Simulation summary

Within RPBE//r2SCAN+rVV10, the reaction Zr* + 4 F* + 2 SiH4(g) → Zr vacancy + ZrH2F2(g) + 2 SiH3F(g) at a top Zr atom (originally bonded to 6 F) on ZrF₄ (β polymorph), (100) surface (1.54 nm² supercell) (remark: r2SCAN+rVV10 missed its lab check on which materials etch) is found to have an overall reaction energy per atom removed of 3.05 eV. Within rev-vdW-DF2//r2SCAN+rVV10, the reaction Y* + 3 F* + 2 Hacac(g) → Y vacancy + YF(acac)2(g) + 2 HF(g) at a top Y atom (originally bonded to 3 O and 3 F) on fluorinated bixbyite Y₂O₃(111), F areal density 3.1 × 10¹⁴ cm⁻² (1.94 nm² supercell) (remark: r2SCAN+rVV10 missed its lab check on which materials etch) is found to have an overall reaction energy per atom removed of 6.82 eV. Within r2SCAN+rVV10, the reaction Zr* + 4 F* + pyridine(g) → Zr vacancy + ZrF4(py)(g) (py = pyridine) at a top Zr atom (originally bonded to already come out onto the surface, 6.4 Å from its site, and has 6 F) on fluorinated monoclinic ZrO2(-111), with 18.0 F per nm² (in a rebuilt form of the surface, 1.33 nm² cell) (remark: not checked against measurements; the surface has many rebuilt forms, and lower ones may exist; the surface is metastable, as it has a lower form) is found to have an overall reaction energy per atom removed of 1.40 eV. Within rev-vdW-DF2//r2SCAN+rVV10, the etch reaction AgCl(s) + Hacac(g) → Ag(acac)(g) + HCl(g) of bulk AgCl (space group Fm-3m) (remark: only r2SCAN+rVV10 has a lab check's verdict) is found to have an overall reaction energy per atom removed of 2.78 eV.